We ran transition-state theory on HSE06-D3(BJ)//r²SCAN+rVV10 on the reaction Mo(CO)6 → Mo(CO)5* + CO at a full inhibitor layer of (dimethylamino)dimethyl(octyl)silane (bound by SiMe2(nOct)(NMe2) + H* → SiC10H23* + C2H7N; 2.7 per nm²) on a-Al2O3 (7.2 OH/nm²) (cell footprint 1.11 nm², gas pressure set to 10 Pa) (remark: not checked against measurements; from a constrained structure, not a true saddle; one patch of a glass that a learned potential made; the slab has a lower form; with estimated vibrations) and found that its Arrhenius activation energy of the surface reaction starting from the adsorbed state at 250 °C is 6.84 eV, its log10(k/s⁻¹) from the adsorbed state at 250 °C is -53.6 and its base-10 logarithm of the reactive sticking coefficient, 250 °C is -63.1.
When the reaction MoCl4* + H2 → MoHCl3* + HCl on β-Si3N4(0001) with 6.0 OH and 6.0 NH per nm², carrying the product of O-H* + MoCl5 → O-MoCl4* + HCl (cell footprint 1.50 nm², gas pressure set to 10 Pa) is calculated with transition-state theory on HSE06-D3(BJ)//r²SCAN+rVV10 (remark: not checked against measurements; the precursor's own reaction is doubtful; the slab has a lower form), the Arrhenius activation energy of the surface reaction starting from the adsorbed state at 250 °C is 0.91 eV, the log10(k/s⁻¹) from the adsorbed state at 250 °C is -0.2, the log10(k_rev/s⁻¹) at 250 °C is 7.4, the −kB d ln k_des/d(1/T) of the gaseous product at 250 °C is 0.29 eV, the log10 k_des (k_des in s⁻¹) for the gaseous product at 250 °C is 12.2 and the base-10 logarithm of the reactive sticking coefficient, 250 °C is -12.2.
When the reaction Mo(PhEt)2 → C16H19Mo* + H* (by C-H scission; Mo(PhEt)2 = bis(ethylbenzene)molybdenum) at a full inhibitor layer of ethanol (bound by EtOH → C2H5O* + ½ H2; 6.7 per nm²) on clean tungsten (110) surface (cell footprint 1.48 nm², gas pressure set to 10 Pa) is calculated with transition-state theory on rev-vdW-DF2//r²SCAN+rVV10 (remark: not checked against measurements; an unconfirmed saddle; with estimated vibrations), the Arrhenius activation energy of the surface reaction starting from the adsorbed state at 250 °C is 2.24 eV, the log10(k/s⁻¹) from the adsorbed state at 250 °C is -9.9, the log10(k_rev/s⁻¹) at 250 °C is 4.7 and the base-10 logarithm of the reactive sticking coefficient, 250 °C is -23.3.
When the reaction SiMe2(nOct)(NMe2) → C12H28NSi* + H* (by C-H scission; SiMe2(nOct)(NMe2) = (dimethylamino)dimethyl(octyl)silane) on clean molybdenum (110) surface (cell footprint 1.54 nm², gas pressure set to 10 Pa) is calculated with transition-state theory on r²SCAN+rVV10 (remark: this method missed its lab check on sticking probabilities; crowded by its periodic images), the Arrhenius activation energy of the surface reaction starting from the adsorbed state at 250 °C is 0.35 eV, the base-10 logarithm of the Arrhenius A factor for reaction from the adsorbed precursor state in s⁻¹ at 250 °C is 12.5, the log10(k/s⁻¹) from the adsorbed state at 250 °C is 9.1, the log10(k_rev/s⁻¹) at 250 °C is 1.9 and the base-10 logarithm of the reactive sticking coefficient, 250 °C is 0.0.
We ran transition-state theory on rev-vdW-DF2//r²SCAN+rVV10 on the reaction Ru(tmm)(CO)3 → Ru(tmm)(CO)2* + CO* (Ru(tmm)(CO)3 = tricarbonyl(trimethylenemethane)ruthenium) at a full inhibitor layer of hexafluoroacetylacetone (enol) (bound by Hhfac → C5HO2F6* + ½ H2; 2.7 per nm²), less one molecule per cell, on clean copper (111) surface (cell footprint 1.48 nm², gas pressure set to 10 Pa) (remark: not checked against measurements; the inhibitors move aside, over an unknown barrier; with estimated vibrations) and found that its Arrhenius activation energy of the surface reaction starting from the adsorbed state at 250 °C is 0.49 eV, its log10(k/s⁻¹) from the adsorbed state at 250 °C is 8.4, its log10(k_rev/s⁻¹) at 250 °C is 6.3 and its lg(rf / s⁻¹) per site, reverse reaction excluded, T = 250 °C is 0.6.
We ran transition-state theory on optB88-vdW//r²SCAN+rVV10 on the reaction O-H* + AlEt3 → O-AlEt2* + C2H6 (AlEt3 = triethylaluminium) at a full inhibitor layer of (dimethylamino)trimethylsilane (bound by SiMe3(NMe2) + H* → SiC3H9* + C2H7N; 0.7 per nm²) on methylated amorphous SiO2 with 2.8 Si-CH3/nm² and 1.4 OH/nm² (model of SiOCH) (cell footprint 1.45 nm², gas pressure set to 10 Pa) (remark: not checked against measurements; one patch of a glass that a learned potential made; the slab may have a lower form; with estimated vibrations) and found that its Arrhenius activation energy of the surface reaction starting from the adsorbed state at 250 °C is 1.31 eV, its log10(k/s⁻¹) from the adsorbed state at 250 °C is 0.5, its log10(k_rev/s⁻¹) at 250 °C is -9.5, its −kB d ln k_des/d(1/T) of the gaseous product at 250 °C is 0.35 eV, its log10 k_des (k_des in s⁻¹) for the gaseous product at 250 °C is 11.5 and its base-10 logarithm of the reactive sticking coefficient, 250 °C is -10.6.
We ran transition-state theory on rev-vdW-DF2//r²SCAN+rVV10 on the reaction HfI4 → HfI3* + I* at a full inhibitor layer of aniline (bound by aniline → C6H6N* + ½ H2; 1.9 per nm²), less one molecule per cell, on clean ruthenium (0001) surface (cell footprint 1.57 nm², gas pressure set to 10 Pa) (remark: not checked against measurements; other bonds change too; with estimated vibrations) and found that its Arrhenius activation energy of the surface reaction starting from the adsorbed state at 250 °C is 0.11 eV, its log10(k/s⁻¹) from the adsorbed state at 250 °C is 12.0, its log10(k_rev/s⁻¹) at 250 °C is 11.5 and its lg(rf / s⁻¹) per site, reverse reaction excluded, T = 250 °C is 3.9.
We ran transition-state theory on HSE06-D3(BJ)//r²SCAN+rVV10 on the reaction aniline → NHPh* + H* (by N-H scission) on non-crystalline HfO2 with an areal fluorine density of 6.7 atoms nm⁻² (cell footprint 1.19 nm², gas pressure set to 10 Pa) (remark: r2SCAN+rVV10 missed its lab check on sticking probabilities; includes a rearrangement of the surface; one patch of a glass that a learned potential made; the slab has a lower form; with estimated vibrations) and found that its Arrhenius activation energy of the surface reaction starting from the adsorbed state at 250 °C is 1.26 eV, its log10(k/s⁻¹) from the adsorbed state at 250 °C is 0.4 and its lg(rf / s⁻¹) per site, reverse reaction excluded, T = 250 °C is 0.4.
When the reaction GaCl3 → GaCl2* + Cl* on bare TiN(100) (1.16 nm² cell, gas at 10 Pa) is calculated with transition-state theory on rev-vdW-DF2//r²SCAN+rVV10 (remark: this method missed its lab check on sticking probabilities; a higher saddle may lie on the way; other bonds change too; the adsorbed molecule has a nearly broken bond; the saddle may be that of another motion), the Arrhenius activation energy of the surface reaction starting from the adsorbed state at 250 °C is 0.45 eV, the log10(k/s⁻¹) from the adsorbed state at 250 °C is 7.4 and the lg(rf / s⁻¹) per site, reverse reaction excluded, T = 250 °C is 4.2.
When the reaction O-H* + MoOF4 → O-MoOF3* + HF on amorphous WO3 with 4.1 OH per nm² (a model of tungsten's native oxide) (1.46 nm² cell, gas at 10 Pa) is calculated with transition-state theory on rev-vdW-DF2//r²SCAN+rVV10 (remark: this method missed its lab check on sticking probabilities; an unconfirmed saddle; one patch of a glass that a learned potential made; with estimated vibrations), the Arrhenius activation energy of the surface reaction starting from the adsorbed state at 250 °C is 0.32 eV, the log10(k/s⁻¹) from the adsorbed state at 250 °C is 10.1 and the base-10 logarithm of the reactive sticking coefficient, 250 °C is -1.3.
When the reaction MoO2Cl* + H2 → MoHO2* + HCl on amorphous Ta2O5 (4.7 OH per nm²) that has undergone O-H* + MoO2Cl2 → O-MoO2Cl* + HCl (cell footprint 1.27 nm², gas pressure set to 10 Pa) is calculated with transition-state theory on ωB97M-V//r²SCAN+rVV10 (remark: not checked against measurements; one patch of a glass that a learned potential made; the precursor's own reaction is doubtful; the reference surface relaxed to a lower form; the slab has a lower form), the Arrhenius activation energy of the surface reaction starting from the adsorbed state at 250 °C is 1.52 eV, the log10(k/s⁻¹) from the adsorbed state at 250 °C is -4.5, the log10(k_rev/s⁻¹) at 250 °C is 7.8 and the base-10 logarithm of the reactive sticking coefficient, 250 °C is -17.5.
When the reaction aniline → NHPh* + H* (by N-H scission, opening one of the surface's Si-Si bonds) on Si(100)-(2×1), with one OH and one H on each dimer, and every OH on the same side of the row (1.18 nm² cell, gas at 10 Pa) is calculated with transition-state theory on rev-vdW-DF2//r²SCAN+rVV10 (remark: this method missed its lab check on sticking probabilities; the saddle covers only part of the step), the Arrhenius activation energy of the surface reaction starting from the adsorbed state at 250 °C is 1.26 eV, the log10(k/s⁻¹) from the adsorbed state at 250 °C is 0.7, the log10(k_rev/s⁻¹) at 250 °C is 0.3 and the lg(rf / s⁻¹) per site, reverse reaction excluded, T = 250 °C is -6.3.